We ran HSE06 on an In atom occupying a Sn lattice site in La₉ScSn₂ (space group P4/mmm, no. 123) (1 of 4 replaced) and found that its mean density of states in a window of roughly ±0.4 eV centred on E_F is 1.057 states/eV per atom.